Calculated properties

Within GGA-PBEsol, Ba$_2$IrNiO$_6$ (Fm-3m) ((001) plane strained biaxially by +3%) (remark: doubtful: two programs disagree under PBEsol) is found to have a DOS within ~0.2 eV of E$_F$ of 0.379 states/eV per atom, an E$_{strained}$ − E$_{unstrained}$ of 13.44 meV/atom and an average of the two in-plane principal stresses (tension taken as positive) of 5.038 GPa.